First-principles data

formula  symmetry  case  functional  remark  result
Ca-doped polar orthorhombic Hf<sub>0.5</sub>Zr<sub>0.5</sub>O<sub>2</sub> (Pca2₁) with Ca on 3.12% of cation sites and charge-compensating vacancies on 1.56% of O sites  -  0% biaxially strained (111) film, disorder represented by a single Zr<sub>16</sub>Hf<sub>15</sub>CaO<sub>63</sub> SQS, concerted polarization flip along the tetragonal pathway  DFT (r2SCAN)  not checked against measurements  ferroelectric switching energy barrier 49.0 meV per formula unit; energy difference between the reversed and initial states at fixed dopant positions 16.8 meV per formula unit; ½ΔP on switching, c-axis component 47.3 μC/cm2
gaseous SnCl(OH)3⁻  -  doublet, anion of: chlorotrihydroxotin  ωB97X-D3(BJ)  -  maximum O-Sn-O angle 108 °
amorphous SiO<sub>2</sub> with 4.1 OH per 100 Å² of surface  -  reaction O-H* + Hf(NMe2)4 → O-Hf(NMe2)3* + HNMe2 (Hf(NMe2)4 = tetrakis(dimethylamido)hafnium) at a full inhibitor layer of butyltrihydroxysilane (bound by Si(nBu)(OH)3 + H* → SiC4H11O2* + H2O; 2.8 per nm²), 1.45 nm² slab cell, gas phase at 10 Pa  transition-state theory on rev-vdW-DF2//r2SCAN+rVV10  not checked against measurements; an unconfirmed saddle; one patch of a glass that a learned potential made; the separated products may be too high; the slab has a lower form; with estimated vibrations  base-10 logarithm of the per-site net rate in s⁻¹ at 150 °C, assuming no competing reactions -4.9; base-10 logarithm of the per-site net rate in s⁻¹ at 250 °C, assuming no competing reactions -5.0; base-10 logarithm of the per-site net rate in s⁻¹ at 350 °C, assuming no competing reactions -5.0
the reaction SiHF3* → SiHF2* + F* on Si-terminated TaSi2(10-12)  -  -  rev-vdW-DF2  this method missed its lab check; a lower path, on which other bonds change too, may exist  intrinsic activation energy of the surface step, from the adsorbed reactant 0.84 eV; transition-state energy referenced to the vapor-phase reactant 0.60 eV
CHCO(a) → CCO(a) + H(a) on the Cu(111) facet  -  -  rev-vdW-DF2  -  C–H distance in the transition state, breaking bond 1.68 Å; transition-state imaginary-mode wavenumber with immobile slab atoms, sign dropped 644 1/cm; net Bader charge of the adsorbate at the transition state -0.64 e; ZPE difference between transition state and initial state -0.17 eV
CH<sub>2</sub>C(C)CCCH adsorbate on Ru(10-15)  -  -  r2SCAN+rVV10//rev-vdW-DF2  the same calculation in rev-vdW-DF2 missed its lab check  formation energy referenced to gas-phase CH<sub>4</sub> and H<sub>2</sub> 6.43 eV
amorphous In-Zn mixed oxide with a molar In-to-Zn ratio of 1:1  -  O atom (bonded to 3 In and 1 Zn; 3.28 Å from the defect) at an O vacancy (charge +2; the missing O was bonded to 3 In and 1 Zn; nearest metals In at 2.1 Å, Zn at 2.5 Å, In at 2.6 Å, In at 2.6 Å and In at 3.5 Å)  HSE06 on r2SCAN geometries  such values missed their lab check; a learned potential made the glass; includes a lasting rearrangement of the glass  ¹⁷O quadrupolar coupling constant C_Q 2.88 MHz
columnar-ordered Sc-substituted wurtzite GaN (Sc on 41.7% of cation sites, filled columns parallel to the c axis)  -  Ga<sub>28</sub>Sc<sub>20</sub>N<sub>48</sub> supercell, cell relaxed to zero stress, no domain walls  hybrid DFT (HSE06)  the same calculation in r2SCAN+rVV10 missed its lab check  piezoelectric strain coefficient d<sub>33</sub> 14.6 pm/V; piezoelectric strain coefficient d<sub>31</sub> -5.5 pm/V; piezoelectric strain coefficient d<sub>15</sub> -2.7 pm/V; d33,f (clamped film, along c) 8.45 pm/V
monoclinic HfO2  P21/c  Ta on Hf's site, charge -1, spin 1, about C1 symmetry, nucleus: Ta with 7 O at 2.10 to 2.26 Å, part of the defect and with the most spin  DD-PBE0 on HSE06 geometries  transition-metal guests' couplings missed their lab check; much of the isotropic part may be the PAW potential's error; the PAW potential made test molecules' isotropic parts too large; the orbital term is left out, and may be large; the isotropic part lacks core polarization  isotropic hyperfine coupling constant of ¹⁸¹Ta -495 MHz
InGaZnO4  P2/m  Hf on In's site next to interstitial O, Ga and Zn ordered in rows, charge 0, spin 1/2, on the In site with 6 O at a mean 2.19 Å, about Cs symmetry, nucleus: O with 1 O at 2.02 Å, 1 Zn at 2.07 Å, 1 Hf at 2.08 Å and 1 In at 2.08 Å, part of the defect and with the most spin, mean of 2 alike  hybrid DFT (HSE06)  this charge is never the stable one  ¹⁷O Fermi contact term -64.6 MHz; electron–nuclear dipolar coupling constant T for ¹⁷O (A∥ = A<sub>iso</sub> + 2T) -81.9 MHz; ¹⁷O quadrupolar coupling constant C<sub>Q</sub> -5.46 MHz; EFG asymmetry parameter η 0.33; N↑ − N↓ in the atom's Voronoi cell 0.488 electrons; integrated s spin density inside the atomic PAW sphere 0.011 electrons
c-silicon  -  In<sub>Si</sub>-Zn<sub>Si</sub>, charge 0, spin 1/2, about Cs symmetry, nucleus: Si with 3 Si at 2.32 to 2.36 Å and 1 In at 2.54 Å, 4.56 Å from the atom with the most spin, mean of 2 alike  DD-PBE0 on HSE06 geometries  the cell is far too small for this state  N↑ − N↓ in the atom's Voronoi cell 0.041 electrons
amorphous In-Ga oxide (In:Ga = 2:1)  -  O atom (neighbours Ga at 1.91 Å (which has 4 O), In at 2.15 Å (4 O), In at 2.23 Å (6 O), In at 2.30 Å (5 O); 2.61 Å from the defect) at an O vacancy holding one H (charge -1; as H on metal; the missing O was bonded to 3 In and 1 Ga; nearest metals In at 1.7 Å, Ga at 2.2 Å, In at 2.2 Å, Ga at 2.5 Å and Ga at 3.5 Å)  LAK ΔSCF on r2SCAN geometries  not checked against measurements; a learned potential made the glass; metals trap two of the electrons, and in HSE06 such forms are almost never as stable as charge +1; without the cell's charged background, about 0.2 eV higher per unit of positive charge  O 1s XPS binding energy shift vs. the mean over O atoms in the defect-free film 0.18 eV
amorphous In-Zn oxide (In:Zn = 1:3)  -  O atom (bonded to 4 Zn; 3.10 Å from the defect) at an O vacancy (charge 0; the missing O was bonded to 2 In and 2 Zn; nearest metals In at 1.4 Å, Zn at 2.1 Å, In at 2.7 Å, Zn at 3.2 Å and Zn at 3.3 Å)  HSE06 on r2SCAN geometries  such values missed their lab check; a learned potential made the glass; includes a lasting rearrangement of the glass  ¹⁷O quadrupolar coupling constant C_Q 3.43 MHz
amorphous Ta2O5  -  one He atom, at one cell's bottleneck, in a ring of 5 Ta and 5 O atoms, centred 1.8 Å from the nearest atom of the undisturbed glass, closest contact He to O 2.06 Å, at the transition state  r2SCAN+rVV10  a learned potential made the glass; the barrier is only a lower bound for its path  q<sub>Bader</sub>(He) -0.04 e; max. glass-atom displacement 0.30 Å; strain energy stored in the glass 0.27 eV
tetragonal-phase ZrO<sub>2</sub> with space group P42/nmc  -  σ<sub>ij</sub> = 0 for all components  HSE06 on r2SCAN+rVV10 geometries  not checked against measurements  HOMO offset relative to the polar orthorhombic Pca2_1 phase, with levels aligned at the anions -0.22 eV; conduction band minimum relative to that of the polar Pca21 phase (aligned at the anions) -0.02 eV
free pair of neutral copper and selenium atoms  -  lowest electronic state found, relative to the separated-atom limit  scalar-relativistic Hartree-Fock  not checked against measurements  interaction energy ΔE<sub>int</sub> at 0.6 Å 866.2 eV; interaction energy ΔE<sub>int</sub> at 0.7 Å 504.1 eV; interaction energy ΔE<sub>int</sub> at 0.8 Å 293.0 eV; interaction energy ΔE<sub>int</sub> at 0.9 Å 168.1 eV; interaction energy ΔE<sub>int</sub> at 1 Å 99.60 eV; interaction energy ΔE<sub>int</sub> at 1.1 Å 61.09 eV